Computed values

Calculations on AuTaSe (C2/m) with r2SCAN+rVV10 yield a volume of 19.1 Å³/atom.
Calculations on Nb3B (Cmcm) with r2SCAN meta-GGA yield a volume of 15.1 Å³/atom.
Calculations on KMnMoO4F (C2/c) with r2SCAN meta-GGA yield a volume of 15.4 Å³/atom.
Calculations on GaZn5Mn4 (P4/m) with r2SCAN meta-GGA yield a volume of 14.2 Å³/atom.
Calculations on BaIn2Ge6As2 (P-3m1) with r2SCAN meta-GGA yield a volume of 26.1 Å³/atom.
Calculations on VCaC (P4/nmm) with r2SCAN meta-GGA yield a volume of 17.4 Å³/atom.
With r2SCAN+rVV10, we obtain for Cu4AuPO4 (P-1) a volume of 11.7 Å³/atom.
Calculations on GeV2O6 (P42/mnm) with r2SCAN+U yield a volume of 9.6 Å³/atom.
Calculations on RuAg4O5 (P4/mbm) with HSE06 hybrid DFT yield a volume of 13.8 Å³/atom.
With r2SCAN meta-GGA, we obtain for ZnRhTa (P-62m) (spin-restricted) a volume of 15.0 Å³/atom.
Calculations on AlMn4NbTi2 (P4/mmm) with r2SCAN meta-GGA yield a volume of 14.1 Å³/atom.
With rev-vdW-DF2, we obtain for LiTiSCl3 (P2/m) a volume of 20.6 Å³/atom.
With r2SCAN meta-GGA, we obtain for TaCuBa2Te5 (C2/m) a volume of 34.4 Å³/atom.
Calculations on Ag2CuAsS4 (I-42m) with r2SCAN meta-GGA yield a volume of 20.9 Å³/atom.
With r2SCAN meta-GGA, we obtain for Co2CN3 (P-4m2) a volume of 11.2 Å³/atom.
With r2SCAN+rVV10, we obtain for Mo2HfO5 (P-1) a volume of 11.1 Å³/atom.